{"compound": "WMo₃S₆Se₂", "space_group": "#25", "system": "shear strain of +1.2% between the [100] and [001] directions", "method": "GFN1-xTB (tight binding)", "remark": "doubtful: it relaxed to a cell whose proportions differ from the given one's by over 8%", "elastic strain energy [meV atom⁻¹]": 0.491, "tangential stress [GPa]": 0.725}
{"compound": "LaNi₃", "space_group": "#166", "method": "DFT-PBEsol", "calculated bandgap energy [eV]": 0.00}